First-principles data

- rhombohedral Hf2Fe3As2 [R3m]: r2SCAN meta-GGA directionally averaged hole effective mass (harmonic mean) 0.427 m_0